Calculations on tetragonal NiPtCu2 (#139) with r²SCAN yield a lowest optical phonon at the zone centre (negative if imaginary) of 142.2 cm⁻¹.
Calculations on D022-TiGa3 (+1% isotropic strain within the (001) plane) with LDA yield a density of states within about 0.2 eV of the Fermi level of 0.385 states/eV per atom, a mean Fermi velocity of 5.208 10⁵ m/s, an energy relative to the unstrained cell of 2.841 meV/atom and a mean in-plane stress, positive in tension of 2.740 GPa.
In the lab, unstrained NbC (B1 (rock salt), Fm-3m) shows a density of 7.78 g/cm³. Calculations on rock salt niobium carbide (uniaxial strain ε = +2.4% along [110]) with PBEsol yield a density of 7.811 g/cm³, a mean distance to the nearest neighbour of 2.219 Å, a shortest distance from C to its first shell of neighbours of 2.219 Å, a longest distance from C to its first shell of neighbours of 2.242 Å and a mean transverse strain of -0.560 %.
With WC, we obtain for tetragonal ditungsten nitride (#141) a density of states within about 0.2 eV of the Fermi level of 0.572 states/eV per atom.
Calculations on trigonal Co2RhAl3 (#164) with PBE yield an energy of formation of -0.72 eV/atom.
Calculations on rhombohedral LiYSe2 (#166) with HSE06@PBE yield a computed band gap of 2.35 eV.
With PBEsol, we obtain for zinc blende aluminum phosphide (#216) a mean electron mass of 0.32 m_e.
Experimentally, Ag (Fm-3m) has a bulk modulus of 100.7 GPa (fcc). Calculations on 3C-silver with LDA yield a bulk modulus of 139 GPa.
Calculations on trigonal WMo2 (#164) with r²SCAN yield a resistivity times mean free path, ρλ (in the basal plane) of 7.506 10⁻¹⁶ Ω m² and a resistivity times mean free path, ρλ (along c) of 7.093 10⁻¹⁶ Ω m².
With PBEsol, we obtain for trigonal TiRu3Al2 (#164) a bulk modulus of 226 GPa.
With GFN1-xTB (tight binding), we obtain for trigonal ordered Si0.5Ge0.5 (#164) (+1% isotropic strain within the (0001) plane) an energy relative to the unstrained cell of 2.337 meV/atom and a mean in-plane stress, positive in tension of 1.615 GPa.
With PBEsol+D3, we obtain for tetragonal ordered In0.25Al0.75P (#115) (constrained to the InGa3P4 lattice) a mean electron mass of 0.32 m_e.
With PBE, we obtain for cubic rubidium (#229) (+0.8% isotropic strain within the (111) plane) a resistivity times mean free path, ρλ (in the basal plane) of 25.01 10⁻¹⁶ Ω m² and a resistivity times mean free path, ρλ (along c) of 25.14 10⁻¹⁶ Ω m².
Calculations on CaI2 (Pnnm) with TPSS yield a mean electron mass of 0.69 m_e.
With PBEsol, we obtain for tetragonal CuIr (#123) a bulk modulus of 260 GPa.
With PBEsol, we obtain for tetragonal Ca2ZnN2 (#139) (-0.8% isotropic strain within the (001) plane) (remark: without LO-TO splitting) a top optical phonon of 676 cm-1.